Simulation summary

RhIrAl2 in Fm-3m by r²SCAN → modulus of elasticity in shear 113 GPa, Young's modulus E 293 GPa, Poisson's ratio ν 0.29, ρ_calc 10.9 g/cc, K 233 GPa, universal elastic anisotropy index 0.17
Y6Ru2Ag in Immm by r²SCAN → mean Bader charge on yttrium atoms 1.17 e, mean Bader charge on ruthenium atoms -2.46 e, mean Bader charge on silver atoms -2.08 e
Y3Ni2Ge4 in C2/m by r²SCAN → optical reflectivity R at 450 nm 45 %, optical reflectivity R at 550 nm 43 %, optical reflectivity R at 633 nm 46 %, optical reflectivity R at 650 nm 47 %
Fe₄Nb₂O₉ in No. 9 by HSE → theoretical band gap Eg 2.46 eV
SbS₂ in No. 12 by r2SCAN+rVV10 → B/G ratio 1.92, P-wave velocity VP 3.54 km s⁻¹, transverse sound velocity 1.96 km s⁻¹, average sound speed v_avg 2.19 km s⁻¹, Debye temperature (ΘD) 226 K, minimum lattice thermal conductivity κ_min 0.50 W/mK
IrIn6Ge2 in P-62m by r²SCAN → spectral width of the indefinite-permittivity range 0.00 eV, absorptive part ε2 of the interband dielectric function averaged from 800 to 2500 nm 58
gamma-MnO₂ in No. 12 by r2SCAN+U → bulk modulus 184 GPa; vs observed: MnO2 (phase not stated): bulk modulus = 340 GPa (polycrystal, adiabatic, Birch-Murnaghan fit, initial density 4.31 g/cm3, shock-wave Hugoniot)
Sc₃IrGa₃Ge₂ in No. 189 by r²SCAN → bulk modulus 113 GPa